Simulation summary

At the r²SCAN level, bulk GaSb (F-43m) in which 3.12% of the gallium sites are occupied by beryllium (impurity density 5.5×10²⁰ cm⁻³) (neutral dopant repeated periodically, cell clamped at the dopant-free r2SCAN+rVV10 lattice, SO coupling ignored) (remark: not checked against measurements) shows a computed undoped host band gap of 0.506 eV.
According to r2SCAN+rVV10, a surface O atom (bonded to 3 Hf, and to Hf of the adsorbate; 1.1 Å below the adsorbate-free surface's top heavy atom) beside the adsorbed product of the step O-Hf(C5H5)(NMe2)2* + O → O-Hf(C5H5)(NMe2)(NMeCH2)* + OH (earlier: HfCp(NMe2)3 binds at O-H and loses NMe2 as HNMe2) on hydroxylated m-HfO₂(1̄11) with terminal and bridging OH coverages of 2.3 and 2.3 nm⁻² (at a coverage of 0.76/nm²) (remark: the product may have lower forms) has a distance from O to its nearest bonded Hf neighbour of 2.20 angstrom, a largest bonded O–Hf distance of 2.32 angstrom and a distance from surface O to the bonded Hf atom of the adsorbate of 2.21 angstrom.